{"compound": "lone Bi adatom at a square-microfaceted A step on Ir(111)", "method": "transition-state theory on PBEsol with r2SCAN+rVV10's prefactor", "remark": "the same calculation in r2SCAN+rVV10 missed its lab check on barriers", "hop-over (roll-over) step-descent rate per path at 25 °C [s⁻¹]": 5.1e+08, "hop-over (roll-over) step-descent rate per path at 100 °C [s⁻¹]": 2.4e+09, "hop-over (roll-over) step-descent rate per path at 250 °C [s⁻¹]": 1.5e+10, "hop-over (roll-over) step-descent rate per path at 400 °C [s⁻¹]": 4e+10}
{"compound": "lone In adatom at a square-microfaceted A step on Os(0001)", "method": "transition-state theory on PBEsol with r2SCAN+rVV10's prefactor", "remark": "the same calculation in r2SCAN+rVV10 missed its lab check on barriers; only a scale, as the barrier is under 3 kT", "hop-over (roll-over) step-descent rate per path at 25 °C [s⁻¹]": 4.7e+11, "hop-over (roll-over) step-descent rate per path at 100 °C [s⁻¹]": 5e+11, "hop-over (roll-over) step-descent rate per path at 250 °C [s⁻¹]": 5.2e+11, "hop-over (roll-over) step-descent rate per path at 400 °C [s⁻¹]": 5.4e+11}
{"compound": "lone In adatom at a square-microfaceted A step on Re(0001)", "method": "transition-state theory on RPBE with r2SCAN+rVV10's prefactor", "remark": "the same calculation in r2SCAN+rVV10 missed its lab check on barriers", "hop-over (roll-over) step-descent rate per path at 25 °C [s⁻¹]": 1.5e+10, "hop-over (roll-over) step-descent rate per path at 100 °C [s⁻¹]": 3.4e+10}
{"compound": "a single Mg adatom at a close-packed step of Al(100)", "method": "transition-state theory on RPBE with r2SCAN+rVV10's prefactor", "remark": "the same calculation in r2SCAN+rVV10 missed its lab check on barriers", "hop-over (roll-over) step-descent rate per path at 25 °C [s⁻¹]": 38000, "hop-over (roll-over) step-descent rate per path at 100 °C [s⁻¹]": 1.8e+06, "hop-over (roll-over) step-descent rate per path at 250 °C [s⁻¹]": 1.5e+08, "hop-over (roll-over) step-descent rate per path at 400 °C [s⁻¹]": 1.7e+09}
{"compound": "single cobalt adatom at the B-type step edge, with its triangular microfacet, on palladium (111)", "method": "transition-state theory on r2SCAN+rVV10 with PBEsol's prefactor", "remark": "this method missed its lab check on barriers; the adatom is metastable, as it's lower once it enters or rearranges the surface; the slab's magnetism may be an artefact", "hop-over (roll-over) step-descent rate per path at 25 °C [s⁻¹]": 9.1, "hop-over (roll-over) step-descent rate per path at 100 °C [s⁻¹]": 1900, "hop-over (roll-over) step-descent rate per path at 250 °C [s⁻¹]": 810000, "hop-over (roll-over) step-descent rate per path at 400 °C [s⁻¹]": 2.4e+07}
{"compound": "single Fe atom adsorbed at a close-packed step of Mo(110)", "method": "transition-state theory on RPBE with r2SCAN+rVV10's prefactor", "remark": "the same calculation in r2SCAN+rVV10 missed its lab check on barriers", "hop-over (roll-over) step-descent rate per path at 25 °C [s⁻¹]": 0.012, "hop-over (roll-over) step-descent rate per path at 100 °C [s⁻¹]": 9.4, "hop-over (roll-over) step-descent rate per path at 250 °C [s⁻¹]": 19000, "hop-over (roll-over) step-descent rate per path at 400 °C [s⁻¹]": 1.3e+06}
{"compound": "single Cu atom adsorbed at a close-packed step of Au(100)", "method": "transition-state theory on RPBE with r2SCAN+rVV10's prefactor", "remark": "the same calculation in r2SCAN+rVV10 missed its lab check on barriers", "hop-over (roll-over) step-descent rate per path at 25 °C [s⁻¹]": 0.47, "hop-over (roll-over) step-descent rate per path at 100 °C [s⁻¹]": 190, "hop-over (roll-over) step-descent rate per path at 250 °C [s⁻¹]": 170000, "hop-over (roll-over) step-descent rate per path at 400 °C [s⁻¹]": 7.7e+06}
{"compound": "single copper adatom at the B-type step edge, with its triangular microfacet, on titanium (0001)", "method": "transition-state theory on r2SCAN+rVV10 with PBEsol's prefactor", "remark": "this method missed its lab check on barriers", "hop-over (roll-over) step-descent rate per path at 25 °C [s⁻¹]": 0.12, "hop-over (roll-over) step-descent rate per path at 100 °C [s⁻¹]": 56, "hop-over (roll-over) step-descent rate per path at 250 °C [s⁻¹]": 59000, "hop-over (roll-over) step-descent rate per path at 400 °C [s⁻¹]": 2.8e+06}